Within HISS, a free-standing 2D crystal of GeS (germanium monosulfide) (remark: doubtful) is found to have an ionisation energy of 7.41 eV. Ni12AlAs3 in P4/mmm was studied in GGA-PBEsol, where its c33 equals 296.5 GPa, its c44 equals 100.0 GPa and its ν_VRH equals 0.321. Within HSE, ordered In₀.₅Ga₀.₅Al₂NP₂ in No. 8 is found to have a vt (polycrystal) of 4.095 km/s and an elastic-constant Debye temperature TD of 522.9 K. Within HSE, a neutral As vacancy in Ba2GeNAs in P21/m (40-atom cell) is found to have a calculated largest eigenvalue gap in the neighborhood of the Fermi level of 0.395 eV and a calculated HOMO-LUMO gap of 0.000 eV. As₂In₃Sb(110) in No. 36 (13.0 Å thin film) was studied in HISS, where its calculated Eg^dir equals 1.452 eV. Within r²SCAN+SOC, AsCuSe(100) in No. 62 (5.8 Å thin film) (remark: doubtful: so small a gap may close between the k-points) is found to have a calculated electronic band gap of 0.04 eV. Within GGA-PBEsol, Ag₈Cu in No. 148 is found to have a formation enthalpy of 0.04 eV/atom. Within r²SCAN+D3(BJ)-ATM, BaO₆Sc₂Sr₂(101) in No. 139 (12.0 Å thin film) is found to have a surface formation energy of 0.88 J/m2. Cl(O) (site 2 of 4) in ordered Sr₀.₅Ca₀.₅RuO₃ in No. 38 (site fraction 1/18) was studied in HSE, where its energy of substitution equals 2.26 eV. Within optB88-vdW, neutral v(As) (site 2 of 2) in As₅GeSc₈ in No. 82 (calculated in a cell of 28 atoms) is found to have an average DOS within approximately ±0.4 eV of the Fermi level of 0.986 states/eV per atom. Within PBEsol+DMFT, Al₂RhTa(110) in No. 123 (4.1 Å thin film) is found to have a maximum long-time d-shell magnetic moment in the paramagnetic phase of 0.038 μB, an instantaneous d-shell moment (maximum over sites) of 1.094 μB and a mass enhancement factor of 1.040. Within MS1, MgSc₄Y(101) in No. 123 (9.6 Å thin film) (remark: doubtful: it includes the strain energy of another functional's geometry) is found to have a surface formation energy of 1.13 J/m2.